Q: What does ωB97M-V//ωB97X-D3(BJ) give for the gas-phase dissociative ionization e⁻ + Se(NEtMe)2 → Se(NEtMe)⁺ + NEtMe + 2 e⁻ (remark: not checked against measurements)?
A: The E_th (thermochemical, 0 K) is 9.36 eV.